DFT results

Calculations on trigonal PbZnTe2 [P3m1] with rVV10 (remark: without LO-TO splitting) yield a highest phonon wavenumber at q = 0 (without LO–TO splitting) of 194 cm-1.

With DFT-PBEsol, we obtain for hexagonal RbNaSc2S4 [P-6m2] an elastic-constant Debye temperature TD of 374.1 K.